{"compound": "a-InGaZnO (In:Ga:Zn = 2:1:3)", "system": "Ga atom (bonded to 4 O; 3.40 Å from the defect) at interstitial H (charge -1; as H on metal; nearest metals Ga at 1.7 Å, Zn at 2.0 Å, Zn at 2.4 Å, Zn at 2.8 Å and Zn at 3.2 Å)", "method": "r2SCAN", "remark": "not checked against measurements; a learned potential made the glass; usually not the lowest form at this charge; without the cell's charged background, about 0.2 eV higher per unit of positive charge; with the core hole its sign may differ", "initial-state contribution to the Ga 1s binding energy shift from the average over Ga atoms in the defect-free film [eV]": 0.00, "initial-state contribution to the Ga 1s binding energy shift, referenced to the same atom with no defect present [eV]": -0.15}
{"compound": "amorphous In-Ga oxide (In:Ga = 1:5)", "system": "Ga atom (bonded to 4 O; 3.64 Å from the defect) at an O vacancy (charge 0; the missing O was bonded to 3 Ga; nearest metals Ga at 1.5 Å, Ga at 1.8 Å, Ga at 2.1 Å, Ga at 3.2 Å and Ga at 3.5 Å)", "method": "r2SCAN", "remark": "not checked against measurements; a learned potential made the glass; with the core hole its sign may differ", "initial-state contribution to the Ga 1s binding energy shift from the average over Ga atoms in the defect-free film [eV]": -0.16, "initial-state contribution to the Ga 1s binding energy shift, referenced to the same atom with no defect present [eV]": -0.09}
{"compound": "amorphous InGaZnO4 of low density (5.53 g/cm³)", "system": "Ga atom (bonded to 5 O; 2.65 Å from the defect) at an O vacancy holding two H (charge +2; as one H on metal and a hydroxyl; the missing O was bonded to 1 Ga and 2 Zn; nearest metals Ga at 2.1 Å, Zn at 2.2 Å, Zn at 2.5 Å, Zn at 3.3 Å and Ga at 3.9 Å)", "method": "r2SCAN", "remark": "not checked against measurements; a learned potential made the glass; without the cell's charged background, about 0.2 eV higher per unit of positive charge; with the core hole its sign may differ", "initial-state contribution to the Ga 1s binding energy shift from the average over Ga atoms in the defect-free film [eV]": 0.30, "initial-state contribution to the Ga 1s binding energy shift, referenced to the same atom with no defect present [eV]": 0.28}
{"compound": "amorphous Ga2O3", "system": "Ga atom (bonded to 4 O; 3.96 Å from the defect) at an O vacancy (charge +2; the missing O was bonded to 3 Ga; nearest metals Ga at 1.9 Å, Ga at 2.0 Å, Ga at 2.1 Å, Ga at 2.7 Å and Ga at 2.9 Å)", "method": "r2SCAN", "remark": "not checked against measurements; a learned potential made the glass; without the cell's charged background, about 0.2 eV higher per unit of positive charge; with the core hole its sign may differ", "initial-state contribution to the Ga 1s binding energy shift from the average over Ga atoms in the defect-free film [eV]": 0.03, "initial-state contribution to the Ga 1s binding energy shift, referenced to the same atom with no defect present [eV]": 0.22}
{"compound": "a-InGaZnO (In:Ga:Zn = 2:3:1)", "system": "Ga atom (bonded to 5 O; 2.76 Å from the defect) at an O vacancy holding one H (charge +1; as H on metal; the missing O was bonded to 1 In and 2 Ga; nearest metals Ga at 1.7 Å, In at 2.0 Å, Ga at 2.8 Å, Ga at 2.9 Å and Ga at 3.3 Å)", "method": "r2SCAN", "remark": "not checked against measurements; a learned potential made the glass; without the cell's charged background, about 0.2 eV higher per unit of positive charge; with the core hole its sign may differ", "initial-state contribution to the Ga 1s binding energy shift from the average over Ga atoms in the defect-free film [eV]": -0.14, "initial-state contribution to the Ga 1s binding energy shift, referenced to the same atom with no defect present [eV]": -0.16}
{"compound": "non-crystalline In-Ga oxide of metal composition In:Ga = 1:1", "system": "Ga atom (bonded to 4 O; 2.75 Å from the defect) at an O vacancy holding one H (charge -1; as H on metal; the missing O was bonded to 3 In and 1 Ga; nearest metals In at 2.0 Å, Ga at 2.1 Å, In at 2.2 Å, In at 2.4 Å and Ga at 3.2 Å)", "method": "r2SCAN", "remark": "not checked against measurements; a learned potential made the glass; it may ionize in a larger cell; metals trap two of the electrons, and in HSE06 such forms are almost never as stable as charge +1; without the cell's charged background, about 0.2 eV higher per unit of positive charge; with the core hole its sign may differ", "initial-state contribution to the Ga 1s binding energy shift from the average over Ga atoms in the defect-free film [eV]": 0.21, "initial-state contribution to the Ga 1s binding energy shift, referenced to the same atom with no defect present [eV]": 0.01}
{"compound": "a-InGaZnO (In:Ga:Zn = 1:3:2)", "system": "Ga atom (bonded to 4 O; 2.69 Å from the defect) at interstitial H (charge -1; as H on metal; nearest metals Zn at 1.8 Å, In at 1.9 Å, Ga at 2.7 Å, In at 3.2 Å and Ga at 3.2 Å)", "method": "r2SCAN", "remark": "not checked against measurements; a learned potential made the glass; usually not the lowest form at this charge; without the cell's charged background, about 0.2 eV higher per unit of positive charge; with the core hole its sign may differ", "initial-state contribution to the Ga 1s binding energy shift from the average over Ga atoms in the defect-free film [eV]": 0.17, "initial-state contribution to the Ga 1s binding energy shift, referenced to the same atom with no defect present [eV]": 0.09}
{"compound": "non-crystalline Ga-Zn oxide of metal composition Ga:Zn = 1:2", "system": "Ga atom (bonded to 4 O; 3.87 Å from the defect) at an O vacancy (charge +2; the missing O was bonded to 1 Ga and 2 Zn; nearest metals Zn at 2.5 Å, Zn at 2.5 Å, Ga at 2.9 Å, Ga at 3.1 Å and Ga at 3.4 Å)", "method": "r2SCAN", "remark": "not checked against measurements; a learned potential made the glass; includes a lasting rearrangement of the glass; without the cell's charged background, about 0.2 eV higher per unit of positive charge; with the core hole its sign may differ", "initial-state contribution to the Ga 1s binding energy shift from the average over Ga atoms in the defect-free film [eV]": 0.15, "initial-state contribution to the Ga 1s binding energy shift, referenced to the same atom with no defect present [eV]": -0.04}
{"compound": "a-InGaZnO (In:Ga:Zn = 1:1:2)", "system": "Ga atom (bonded to 4 O; 2.21 Å from the defect) at interstitial H (charge -1; as H on metal; nearest metals Zn at 1.7 Å, Zn at 1.8 Å, Ga at 2.2 Å, Zn at 2.9 Å and Zn at 3.1 Å)", "method": "r2SCAN", "remark": "not checked against measurements; a learned potential made the glass; usually not the lowest form at this charge; includes a lasting rearrangement of the glass; without the cell's charged background, about 0.2 eV higher per unit of positive charge; with the core hole its sign may differ", "initial-state contribution to the Ga 1s binding energy shift from the average over Ga atoms in the defect-free film [eV]": 0.22, "initial-state contribution to the Ga 1s binding energy shift, referenced to the same atom with no defect present [eV]": 0.31}
{"compound": "non-crystalline Ga-Zn oxide of metal composition Ga:Zn = 1:1", "system": "Ga atom (bonded to 4 O; 2.67 Å from the defect) at an O vacancy (charge 0; the missing O was bonded to 2 Ga and 1 Zn; nearest metals Zn at 1.6 Å, Ga at 1.6 Å, Ga at 2.7 Å, Zn at 3.7 Å and Ga at 3.7 Å)", "method": "r2SCAN", "remark": "not checked against measurements; a learned potential made the glass; with the core hole its sign may differ", "initial-state contribution to the Ga 1s binding energy shift from the average over Ga atoms in the defect-free film [eV]": 0.66, "initial-state contribution to the Ga 1s binding energy shift, referenced to the same atom with no defect present [eV]": 0.34}
{"compound": "non-crystalline In-Ga oxide of metal composition In:Ga = 3:1", "system": "Ga atom (bonded to 4 O; 3.74 Å from the defect) at an O vacancy (charge +2; the missing O was bonded to 4 In; nearest metals In at 2.3 Å, In at 2.3 Å, In at 2.5 Å, In at 3.0 Å and In at 3.2 Å)", "method": "r2SCAN", "remark": "not checked against measurements; a learned potential made the glass; includes a lasting rearrangement of the glass; without the cell's charged background, about 0.2 eV higher per unit of positive charge; with the core hole its sign may differ", "initial-state contribution to the Ga 1s binding energy shift from the average over Ga atoms in the defect-free film [eV]": 0.18, "initial-state contribution to the Ga 1s binding energy shift, referenced to the same atom with no defect present [eV]": 0.38}
{"compound": "a-InGaZnO (In:Ga:Zn = 3:1:2)", "system": "Ga atom (bonded to 4 O; 3.08 Å from the defect) at interstitial H (charge +1; as a hydroxyl; nearest metals In at 2.6 Å, In at 2.7 Å, Ga at 2.9 Å, In at 3.0 Å and Ga at 3.1 Å)", "method": "r2SCAN", "remark": "not checked against measurements; a learned potential made the glass; without the cell's charged background, about 0.2 eV higher per unit of positive charge; with the core hole its sign may differ", "initial-state contribution to the Ga 1s binding energy shift from the average over Ga atoms in the defect-free film [eV]": 0.47, "initial-state contribution to the Ga 1s binding energy shift, referenced to the same atom with no defect present [eV]": 0.11}
{"compound": "a-InGaZnO (In:Ga:Zn = 4:2:3)", "system": "Ga atom (neighbours O at 1.83, 1.84 and 1.87 Å; H at 1.64 Å; nearest metal Ga at 3.18 Å; 1.64 Å from the defect) at an O vacancy holding one H (charge +1; as H on metal; the missing O was bonded to 2 In and 2 Ga; nearest metals Ga at 1.8 Å, Ga at 2.1 Å, In at 2.5 Å, In at 2.5 Å and Zn at 3.2 Å)", "method": "r2SCAN", "remark": "not checked against measurements; a learned potential made the glass; without the cell's charged background, about 0.2 eV higher per unit of positive charge; with the core hole its sign may differ", "initial-state contribution to the Ga 1s binding energy shift from the average over Ga atoms in the defect-free film [eV]": 0.41, "initial-state contribution to the Ga 1s binding energy shift, referenced to the same atom with no defect present [eV]": 0.28}
{"compound": "amorphous Ga-Zn oxide (Ga:Zn = 5:1)", "system": "Ga atom (bonded to 4 O; 3.49 Å from the defect) at an O vacancy holding one H (charge -1; as H on metal; the missing O was bonded to 3 Ga; nearest metals Ga at 1.6 Å, Ga at 1.8 Å, Ga at 2.1 Å, Ga at 3.4 Å and Ga at 3.4 Å)", "method": "r2SCAN", "remark": "not checked against measurements; a learned potential made the glass; metals trap two of the electrons, and in HSE06 such forms are almost never as stable as charge +1; without the cell's charged background, about 0.2 eV higher per unit of positive charge; with the core hole its sign may differ", "initial-state contribution to the Ga 1s binding energy shift from the average over Ga atoms in the defect-free film [eV]": 0.17, "initial-state contribution to the Ga 1s binding energy shift, referenced to the same atom with no defect present [eV]": 0.03}
{"compound": "amorphous In-Ga-Zn oxide (In:Ga:Zn = 3:1:1)", "system": "Ga atom (bonded to 4 O; 1.92 Å from the defect) at an O vacancy (charge +2; the missing O was bonded to 2 In and 1 Ga; nearest metals Ga at 1.9 Å, In at 2.2 Å, In at 2.2 Å, In at 3.4 Å and In at 3.8 Å)", "method": "r2SCAN", "remark": "not checked against measurements; a learned potential made the glass; includes a lasting rearrangement of the glass; without the cell's charged background, about 0.2 eV higher per unit of positive charge; with the core hole its sign may differ", "initial-state contribution to the Ga 1s binding energy shift from the average over Ga atoms in the defect-free film [eV]": 0.36, "initial-state contribution to the Ga 1s binding energy shift, referenced to the same atom with no defect present [eV]": 0.04}